DFT results

- TaW$_2$S$_5$Se [Cm, monoclinic], phosphorus dopant on a sulfur site (PS) (site 3 of 3), dopant: P, 5%: rVV10 electronic density of states near the Fermi level (within about 0.4 eV) 0.439 states/eV per atom
- CaInCl3 [Cmcm], Zn substituting for In, 1 in 6: DFT (r2SCAN) total spin moment m$_s$ of the cell 1 μ_B, highest spin moment of any atom 0.390 μ_B
- InGaTe$_2$, zinc dopant on an indium site (ZnIn) in a sheet, 1 of 9 replaced: DFT (r2SCAN) (remark: doubtful: the moment doesn't fit the electron count, so bands are partly filled on this k-mesh) total spin moment m$_s$ of the cell 0.515 μ_B, highest spin moment of any atom 0.050 μ_B
- Mg$_2$TiAu$_3$ (101) surface [P4/mmm, tetragonal], t$_{film}$ = 6.0 Å: DFT (LDA) (remark: doubtful: it includes the strain energy of another functional's geometry) E$_{surf}$ 1.79 J m-2
- WCr (001) surface [P4/nmm, tetragonal], t$_{film}$ = 6.0 Å: DFT (LDA) work function 4.60 eV
- LaY$_2$Ga$_6$ [P$\bar{3}$1m, trigonal], neutral gallium vacancy (VGa), 27 atoms per supercell, pure elements as reference: DFT (r2SCAN) defect formation energy 2.13 eV
- Cu$_2$CdGeSeTe$_3$ [Cm, monoclinic]: hybrid DFT (HSE06) lattice parameter a 8.601 Å, b-axis length 8.647 Å, unit-cell edge length c 7.252 Å, theoretical density 5.864 g/cm³, ⟨d$_{NN}$⟩ 2.525 Å, cell angle beta (conventional cell) 125.6 °
- KH$_2$N (100) surface [P2$_1$2$_1$2, orthorhombic], t$_{film}$ = 9.2 Å: hybrid DFT (HSE06) ionisation energy 4.10 eV
- CSi$_7$ [P$\bar{4}$m2, tetragonal], neutral carbon vacancy (VC), 32-atom simulation cell: DFT (r2SCAN) average outward movement of the atoms coordinating the defect site 0.030 Å, maximum host-atom displacement Δr$_{max}$ 0.335 Å
- LiInSe2 [R-3m], (11-20) surface, 11.7 Å film: hybrid DFT (HSE06) (remark: doubtful: it includes the strain energy of another functional's geometry) E$_{surf}$ 0.38 J m-2
- Co$_2$AsTe$_2$ [P6$_3$/mmc, hexagonal], sheet, 4 monolayers: PBEsol+DMFT largest long-lived d-shell local moment in the paramagnetic state 0.107 μ_B, maximum equal-time d-shell moment 1.352 μ_B, quasiparticle mass renormalisation 1.250
- Hf$_2$VS$_4$Te$_2$ [C2/m, monoclinic]: r²SCAN+D3(BJ) lattice parameter a 19.19 Å, b-axis length 3.534 Å, unit-cell edge length c 6.640 Å, theoretical density 5.863 g/cm³, ⟨d$_{NN}$⟩ 2.548 Å, cell angle beta (conventional cell) 95.43 °
- KFeCl4 [P21/c], (001) surface, 4.9 Å film: DFT (r2SCAN) ionisation energy 7.64 eV
- Hf$_5$VRu$_4$ (110) surface [P4/mmm, tetragonal], t$_{film}$ = 6.8 Å: hybrid DFT (HSE06) magnetization M 0.33 μB/atom
- ZrRh$_5$In$_4$ (110) surface [P4/mmm, tetragonal], t$_{film}$ = 4.6 Å: DFT-PBEsol electronic density of states near the Fermi level (within about 0.2 eV) 0.660 states/eV per atom
- Ba3Al2Ge2 [Immm], (100) surface, 10.8 Å film: DFT (r2SCAN) ⟨d$_{NN}$⟩ 2.947 Å, distance between the top and bottom atomic planes of the slab 9.394 Å, smallest interatomic separation 2.442 Å
- lithium niobate-type MgTiO$_3$, phosphorus dopant on a magnesium site (PMg), 1 of 8 replaced: DFT (r2SCAN) total spin moment m$_s$ of the cell 1 μ_B, highest spin moment of any atom 0.183 μ_B
- Pu (010) surface [Fddd, orthorhombic], t$_{film}$ = 9.7 Å: optB86b-vdW electronic density of states near the Fermi level (within about 0.2 eV) 2.790 states/eV per atom
- CaB$_4$O$_7$ [Pmn2$_1$, orthorhombic], cadmium dopant on a boron site (CdB) (site 2 of 2), 1 of 16 replaced: hybrid DFT (HSE06) lattice parameter a 10.92 Å, b-axis length 4.437 Å, unit-cell edge length c 4.269 Å, mean dopant-site bond length (CN = 4) 2.145 Å, atomic volume change ΔΩ/Ω$_0$ 6.633 %
- Ca$_2$Zn$_4$Ga$_3$Al [P$\bar{4}$m2, tetragonal], cadmium dopant on a zinc site (CdZn) (site 2 of 3), 1 of 16 replaced: DFT (r2SCAN) electronic density of states near the Fermi level (within about 0.4 eV) 0.320 states/eV per atom
- SrAgSi [I$\bar{4}$m2, tetragonal], neutral silicon-on-silver antisite defect (SiAg), 30-atom simulation cell: DFT (r2SCAN) average outward movement of the atoms coordinating the defect site -0.152 Å, maximum host-atom displacement Δr$_{max}$ 0.161 Å
- Sc$_2$Ir$_3$Ga (10$\bar{1}$0) surface [P$\bar{3}$m1, trigonal], t$_{film}$ = 11.5 Å: rev-vdW-DF2 work function 4.24 eV
- Ba$_2$Au$_3$ (11$\bar{2}$0) surface [R$\bar{3}$m, rhombohedral], t$_{film}$ = 11.9 Å: WC electronic density of states near the Fermi level (within about 0.2 eV) 0.480 states/eV per atom
- hexagonal Laves phase TaV$_2$, neutral vanadium vacancy (Vac$_\text{V}$) (6-fold site), 36-atom simulation cell: r²SCAN+SOC electronic density of states near the Fermi level (within about 0.4 eV) 0.988 states/eV per atom